Relaxed structures from a DFT study of a single Ag adatom on two layers of pseudomorphic Ag on Pt(111)

They can include metastable forms and reference structures, such as a clean host or a free molecule. Learned potentials proposed many of the starting structures, and made any amorphous part.

A clean slab (Ag32Pt48, net moment 8.1 μB), relaxed in r2SCAN+rVV10 with the first 32 atoms held:
80
Lattice="11.1036 0 0 5.5518 9.616 0 0 0 24.6" pbc="T T F"
Pt 1.388 0.801 2
Pt 4.164 0.801 2
Pt 6.94 0.801 2
Pt 9.716 0.801 2
Pt 2.776 3.205 2
Pt 5.552 3.205 2
Pt 8.328 3.205 2
Pt 11.104 3.205 2
Pt 4.164 5.609 2
Pt 6.94 5.609 2
Pt 9.716 5.609 2
Pt 12.492 5.609 2
Pt 5.552 8.013 2
Pt 8.328 8.013 2
Pt 11.104 8.013 2
Pt 13.879 8.013 2
Pt 2.776 1.603 4.267
Pt 5.552 1.603 4.267
Pt 8.328 1.603 4.267
Pt 11.104 1.603 4.267
Pt 4.164 4.007 4.267
Pt 6.94 4.007 4.267
Pt 9.716 4.007 4.267
Pt 12.492 4.007 4.267
Pt 5.552 6.411 4.267
Pt 8.328 6.411 4.267
Pt 11.104 6.411 4.267
Pt 13.879 6.411 4.267
Pt 6.94 8.815 4.267
Pt 9.716 8.815 4.267
Pt 12.492 8.815 4.267
Pt 15.267 8.815 4.267
Pt 0 0 6.565
Pt 2.776 0 6.565
Pt 5.552 0 6.565
Pt 8.328 0 6.565
Pt 1.388 2.404 6.565
Pt 4.164 2.404 6.565
Pt 6.94 2.404 6.565
Pt 9.716 2.404 6.565
Pt 2.776 4.808 6.565
Pt 5.552 4.808 6.565
Pt 8.328 4.808 6.565
Pt 11.104 4.808 6.565
Pt 4.164 7.212 6.565
Pt 6.94 7.212 6.565
Pt 9.716 7.212 6.565
Pt 12.492 7.212 6.565
Ag 1.388 0.801 8.922
Ag 4.164 0.801 8.922
Ag 6.94 0.801 8.922
Ag 9.716 0.801 8.922
Ag 2.776 3.205 8.922
Ag 5.552 3.205 8.922
Ag 8.328 3.205 8.922
Ag 11.104 3.205 8.922
Ag 4.164 5.609 8.922
Ag 6.94 5.609 8.922
Ag 9.716 5.609 8.922
Ag 12.492 5.609 8.922
Ag 5.552 8.013 8.922
Ag 8.328 8.013 8.922
Ag 11.104 8.013 8.922
Ag 13.879 8.013 8.922
Ag 2.776 1.603 11.337
Ag 5.552 1.603 11.337
Ag 8.328 1.603 11.337
Ag 11.104 1.603 11.337
Ag 4.164 4.007 11.337
Ag 6.94 4.007 11.337
Ag 9.716 4.007 11.337
Ag 12.492 4.007 11.337
Ag 5.552 6.411 11.337
Ag 8.328 6.411 11.337
Ag 11.104 6.411 11.337
Ag 13.879 6.411 11.337
Ag 6.94 8.815 11.337
Ag 9.716 8.815 11.337
Ag 12.492 8.815 11.337
Ag 15.267 8.815 11.337

A clean slab (Ag32Pt48), relaxed in PBEsol with the first 32 atoms held:
80
Lattice="11.0829 0 0 5.5415 9.5981 0 0 0 24.5542" pbc="T T F"
Pt 1.385 0.8 1.996
Pt 4.156 0.8 1.996
Pt 6.927 0.8 1.996
Pt 9.697 0.8 1.996
Pt 2.771 3.199 1.996
Pt 5.541 3.199 1.996
Pt 8.312 3.199 1.996
Pt 11.083 3.199 1.996
Pt 4.156 5.599 1.996
Pt 6.927 5.599 1.996
Pt 9.697 5.599 1.996
Pt 12.468 5.599 1.996
Pt 5.541 7.998 1.996
Pt 8.312 7.998 1.996
Pt 11.083 7.998 1.996
Pt 13.854 7.998 1.996
Pt 2.771 1.6 4.259
Pt 5.541 1.6 4.259
Pt 8.312 1.6 4.259
Pt 11.083 1.6 4.259
Pt 4.156 3.999 4.259
Pt 6.927 3.999 4.259
Pt 9.697 3.999 4.259
Pt 12.468 3.999 4.259
Pt 5.541 6.399 4.259
Pt 8.312 6.399 4.259
Pt 11.083 6.399 4.259
Pt 13.854 6.399 4.259
Pt 6.927 8.798 4.259
Pt 9.698 8.798 4.259
Pt 12.468 8.798 4.259
Pt 15.239 8.798 4.259
Pt 0 0 6.543
Pt 2.771 0 6.543
Pt 5.541 0 6.543
Pt 8.312 0 6.543
Pt 1.385 2.4 6.543
Pt 4.156 2.4 6.543
Pt 6.927 2.4 6.543
Pt 9.697 2.4 6.543
Pt 2.771 4.799 6.543
Pt 5.541 4.799 6.543
Pt 8.312 4.799 6.543
Pt 11.083 4.799 6.543
Pt 4.156 7.199 6.543
Pt 6.927 7.199 6.543
Pt 9.697 7.199 6.543
Pt 12.468 7.199 6.543
Ag 1.385 0.8 8.887
Ag 4.156 0.8 8.887
Ag 6.927 0.8 8.887
Ag 9.697 0.8 8.887
Ag 2.771 3.199 8.887
Ag 5.541 3.199 8.887
Ag 8.312 3.199 8.887
Ag 11.083 3.199 8.887
Ag 4.156 5.599 8.887
Ag 6.927 5.599 8.887
Ag 9.697 5.599 8.887
Ag 12.468 5.599 8.887
Ag 5.541 7.998 8.887
Ag 8.312 7.998 8.887
Ag 11.083 7.998 8.887
Ag 13.854 7.998 8.887
Ag 2.771 1.6 11.278
Ag 5.541 1.6 11.278
Ag 8.312 1.6 11.278
Ag 11.083 1.6 11.278
Ag 4.156 3.999 11.278
Ag 6.927 3.999 11.278
Ag 9.697 3.999 11.278
Ag 12.468 3.999 11.278
Ag 5.541 6.399 11.278
Ag 8.312 6.399 11.278
Ag 11.083 6.399 11.278
Ag 13.854 6.399 11.278
Ag 6.927 8.798 11.278
Ag 9.698 8.798 11.278
Ag 12.468 8.798 11.278
Ag 15.239 8.798 11.278

A clean slab (Ag32Pt48), relaxed in RPBE with the first 32 atoms held:
80
Lattice="11.2939 0 0 5.6469 9.7808 0 0 0 25.0216" pbc="T T F"
Pt 1.412 0.815 2.034
Pt 4.235 0.815 2.034
Pt 7.059 0.815 2.034
Pt 9.882 0.815 2.034
Pt 2.824 3.26 2.034
Pt 5.647 3.26 2.034
Pt 8.47 3.26 2.034
Pt 11.294 3.26 2.034
Pt 4.235 5.705 2.034
Pt 7.059 5.705 2.034
Pt 9.882 5.705 2.034
Pt 12.706 5.705 2.034
Pt 5.647 8.151 2.034
Pt 8.47 8.151 2.034
Pt 11.294 8.151 2.034
Pt 14.117 8.151 2.034
Pt 2.824 1.63 4.34
Pt 5.647 1.63 4.34
Pt 8.47 1.63 4.34
Pt 11.294 1.63 4.34
Pt 4.235 4.075 4.34
Pt 7.059 4.075 4.34
Pt 9.882 4.075 4.34
Pt 12.706 4.075 4.34
Pt 5.647 6.521 4.34
Pt 8.47 6.521 4.34
Pt 11.294 6.521 4.34
Pt 14.117 6.521 4.34
Pt 7.059 8.966 4.34
Pt 9.882 8.966 4.34
Pt 12.706 8.966 4.34
Pt 15.529 8.966 4.34
Pt 0 0 6.674
Pt 2.824 0 6.674
Pt 5.647 0 6.674
Pt 8.47 0 6.674
Pt 1.412 2.445 6.674
Pt 4.235 2.445 6.674
Pt 7.059 2.445 6.674
Pt 9.882 2.445 6.674
Pt 2.824 4.89 6.674
Pt 5.647 4.89 6.674
Pt 8.47 4.89 6.674
Pt 11.294 4.89 6.674
Pt 4.235 7.336 6.674
Pt 7.059 7.336 6.674
Pt 9.882 7.336 6.674
Pt 12.706 7.336 6.674
Ag 1.412 0.815 9.09
Ag 4.235 0.815 9.09
Ag 7.059 0.815 9.09
Ag 9.882 0.815 9.09
Ag 2.824 3.26 9.09
Ag 5.647 3.26 9.09
Ag 8.47 3.26 9.09
Ag 11.294 3.26 9.09
Ag 4.235 5.705 9.09
Ag 7.059 5.705 9.09
Ag 9.882 5.705 9.09
Ag 12.706 5.705 9.09
Ag 5.647 8.151 9.09
Ag 8.47 8.151 9.09
Ag 11.294 8.151 9.09
Ag 14.117 8.151 9.09
Ag 2.824 1.63 11.614
Ag 5.647 1.63 11.614
Ag 8.47 1.63 11.614
Ag 11.294 1.63 11.614
Ag 4.235 4.075 11.614
Ag 7.059 4.075 11.614
Ag 9.882 4.075 11.614
Ag 12.706 4.075 11.614
Ag 5.647 6.521 11.614
Ag 8.47 6.521 11.614
Ag 11.294 6.521 11.614
Ag 14.117 6.521 11.614
Ag 7.059 8.966 11.614
Ag 9.882 8.966 11.614
Ag 12.706 8.966 11.614
Ag 15.529 8.966 11.614
